[r²SCAN on r²SCAN+rVV10 geometries] 2H-stacked MoSe₂ (P63/mmc) in which ruthenium substitutes for 4.17% of the molybdenum atoms (impurity density 6.7×10²⁰ cm⁻³), bulk layered crystal, periodic neutral dopants, undoped r2SCAN+rVV10 lattice, site symmetry mm2, no SOC (remark: not checked against measurements; another form is close in energy, and other methods may prefer it): shift on doping of the fourth-lowest level into which the conduction band edge splits = 0.073 eV, spectral weight of the 4th-lowest sublevel of the split conduction band minimum = 8 %, shift on doping of the fifth-lowest level into which the conduction band edge splits = 0.251 eV, spectral weight of the fifth-lowest level into which the conduction band edge splits = 9 %